Task: estimate the transition-state theory on r²SCAN+rVV10 result for the etch step (*O)2SiF2 + HF(g) + HF(g) → (*O)SiF3 + *OH + HF(g) (HF breaking the Si-O back bond, with a second HF as the proton's relay) on SiO2 (amorphous, F coverage 4.1 nm⁻²) (at the Si that starts bonded to F at 1.56, F at 1.58, O at 1.60 and O at 1.61 Å, whose 1.61 Å bond breaks, 1.45 nm² cell) (remark: this method missed its lab check on barriers; a lower adsorbed state, with the proton already passed, may exist; one patch of a glass that a learned potential made; one site of one small amorphous model; the surface is metastable, as it has a lower form).
Answer: log10 of the rate constant of crossing the barrier in s⁻¹ (from the adsorbed state, 25 °C) 1.1, log10 of the rate constant of crossing the barrier in s⁻¹ (from the adsorbed state, 250 °C) 5.6 and log10 of the rate constant of crossing the barrier in s⁻¹ (from the adsorbed state, 600 °C) 7.9

Q: What does optB88-vdW//rev-vdW-DF2 give for CH2OH* → CH2* + OH* on Co(0001) (remark: the same calculation in rev-vdW-DF2 missed its lab check)?
A: The activation barrier from the adsorbed reactant is 0.52 eV.

Q: What does r²SCAN+rVV10 give for Hf0.5Zr0.5O2 in the antipolar Pbca structure with a cation-site Ti doping level of 3.12% (stress-free, one quasi-random Zr16Hf15TiO64 cell) (remark: not checked against measurements)?
A: The energy relative to the polar Pca21 phase is -15.6 meV per formula unit.

Q: What does transition-state theory on ωB97M-V//r²SCAN+rVV10 give for the reaction O-H* + Ru(EtCp)2 → O-Ru(EtCp)* + EtCpH (Ru(EtCp)2 = bis(ethylcyclopentadienyl)ruthenium) at a full inhibitor layer of butylphosphonic acid (bound by BuPO3H2 + OH* → PC4H10O3* + H2O; 5.4 per nm²) on amorphous Al2O3 surface with an OH density of 7.2 nm⁻² (1.11 nm² cell, gas at 10 Pa) (remark: not checked against measurements; from a constrained structure, not a true saddle; one patch of a glass that a learned potential made; the reference layer relaxed to a lower form; the slab has a lower form; with estimated vibrations)?
A: The log10 of the rate constant of the reaction from the adsorbed state in s⁻¹ (250 °C) is -105.9.

Task: estimate the LAK on r²SCAN geometries result for an O atom (bonded to 1 In, 1 Ga and 1 Zn at 1.83 to 2.17 Å) in InGaZnO4 in the amorphous phase (defect-free, quenched sample 1) (remark: such values missed their lab check; a learned potential made the glass).
Answer: quadrupole coupling C_Q of ¹⁷O 5.25 MHz

Q: What does PBE0-D3(BJ)/SMD//B3LYP-D4 give for the breaking of the Ga-As bond in a cluster model of GaAs, Ga(OH)2(H2O)-AsH2, on reaction with OH⁻ in the aqueous phase (3 further explicit waters, etchant at 1 mol/L, hydrolysis) (remark: this method missed its lab check; includes the metal's uptake of water; the metal may hold too few waters)?
A: The Gibbs energy of the reactant complex relative to the separated reactants (25 °C) is -47.5 kJ/mol, the Gibbs energy of the first transition state relative to the separated reactants (Ga-O forms and Ga-As breaks, 25 °C) is 34.8 kJ/mol, the Gibbs energy of the intermediate relative to the separated reactants (with the bond broken and no new group other than water on the metal, 25 °C) is 21.4 kJ/mol, the Gibbs energy of the second transition state relative to the separated reactants (H transfer, 25 °C) is 19.9 kJ/mol and the Gibbs energy of the product complex relative to the separated reactants (25 °C) is -40.2 kJ/mol.

Q: What does GGA-PBEsol give for wurtzite AlN with La on 33.3% of the cation sites ((0001) film at +3% biaxial strain, one quasi-random Al32La16N48 cell, single domain) (remark: the same calculation in r2SCAN+rVV10 missed its lab check)?
A: The piezoelectric constant d33,f of a clamped film (along its normal) is 7.70 pm/V.

Task: estimate the HSE result for O interstitial in amorphous In-Ga-O (In:Ga = 2:1) (at a site where it rests at charge 0 as a peroxide ion, with O bonded to In at 2.12 Å, In at 2.19 Å, and O bonded to In at 2.22 Å, In at 2.25 Å, In at 2.35 Å) (remark: a learned potential made the glass; not checked against measurements, and a related check on crystals missed; one site in one model).
Answer: transition level above valence band (0/-2) 1.79 eV

Task: estimate the RPBE//rev-vdW-DF2 result for the reaction NiCp2(g) + 2/3 Si3H8(g) → NiSi2(s) + 2 CpH(g) + 5/3 H2(g) (remark: this method missed its lab check, putting depositions too far uphill).
Answer: electronic reaction energy -2.04 eV, reaction free energy with each gas at 1 bar (200 °C) -2.99 eV, reaction free energy with each gas at 1 bar (300 °C) -3.20 eV and reaction free energy with each gas at 1 bar (400 °C) -3.40 eV

Q: What does RPBE//r²SCAN+rVV10 give for the reaction Br(g) → Br(surface) on initially bare NiAl(110), after adsorbing 17.3 Br per nm² (0.92 nm² cell) (remark: r2SCAN+rVV10 missed its lab check; a rebuilt layer, which a real surface needn't reach)?
A: The mean reaction energy (from zero up to this coverage) is -1.94 eV.

Task: estimate the r²SCAN+rVV10 result for one Cu atom on free-standing monolayer h-BN with a single B vacancy whose 3 rim atoms are replaced by O (where it lands, in a periodic sheet of 71 atoms).
Answer: highest filled level relative to the vacuum (on the atom's side) -3.68 eV and lowest empty level relative to the vacuum (on the atom's side) -2.15 eV

Q: What does PBEsol on HSE06 geometries give for titanium incorporated on the silicon sublattice in beta-silicon nitride (charge -1, spin 1/2, about Cs symmetry, nucleus: N with 2 Si at 1.67 Å and 1 Ti at 1.94 Å, 1.94 Å from the atom with the most spin)?
A: The isotropic ¹⁴N hyperfine coupling a is -3.99 MHz, the axial ¹⁴N hyperfine coupling b (A∥ = a + 2b) is -0.67 MHz, the quadrupole coupling eQVzz/h of ¹⁴N is 1.12 MHz and the net spin on the atom (in its Voronoi cell) is 0.013 electrons.

Task: estimate the PBE0-D3(BJ)//ωB97X-D3(BJ) result for gaseous IrCl(PF3) (name: chloro(trifluorophosphine)iridium) (remark: not checked against measurements).
Answer: adiabatic ionization energy 8.79 eV, vertical electron affinity 2.99 eV, adiabatic electron affinity 3.27 eV and anion vertical detachment energy 3.54 eV

Task: estimate the HSE06 on r²SCAN geometries result for a Zn atom (bonded to 4 O at 1.90 to 2.13 Å) in amorphous InGaZnO_x (In/Ga/Zn molar ratio 3/1/1) (defect-free, quenched sample 3) (remark: such values missed their lab check; a learned potential made the glass; the sign means little, as η is near 1).
Answer: quadrupole coupling C_Q of ⁶⁷Zn 33.2 MHz

Q: What does r²SCAN+rVV10 give for a 2-atom Al cluster on monolayer 1T-PtSe2 (lowest flat-lying form)?
A: The shortest Al-Al distance within the cluster is 2.86 Å, the shortest distance to a surface Se atom is 2.58 Å, the net Bader charge on the cluster is 1.57 e, the net Hirshfeld spin moment on the cluster is 0.0 μB and the adhesion energy against the free cluster frozen in this shape (positive if bound) is 2.61 eV.

Task: estimate the LAK on r²SCAN geometries result for a Zn atom (bonded to 4 O; 3.50 Å from the defect) at an O vacancy (charge +2; the missing O was bonded to 3 Ga; nearest metals Ga at 2.5 Å, Ga at 2.6 Å, Ga at 2.8 Å, Zn at 3.5 Å and Ga at 3.6 Å) in amorphous InGaZnO_x (In/Ga/Zn molar ratio 1/2/1) (remark: such values missed their lab check; a learned potential made the glass; includes a lasting rearrangement of the glass; the sign means little, as η is near 1).
Answer: quadrupole coupling C_Q of ⁶⁷Zn -13.0 MHz